According to r2SCAN ΔSCF on r2SCAN+rVV10 geometries, an N atom (bonded to 2 C and Ga; accepting an H bond from O; one of 2 alike) of intact adsorbed Ga(NMe2)3 on α-cristobalite SiO2(101) with 4.9 Q³ silanols/nm² (coverage 0.61 per nm²) (remark: not checked against measurements; at best metastable, as a reacted form is lower) has a core-level N 1s binding-energy shift (relative to N bonded to 2 C and Ga in gaseous Ga(NMe2)3) of 0.51 eV, an initial-state part of the N 1s shift (relative to N bonded to 2 C and Ga in gaseous Ga(NMe2)3) of 1.05 eV and a final-state (screening) part of the N 1s shift (relative to N bonded to 2 C and Ga in gaseous Ga(NMe2)3) of -0.54 eV.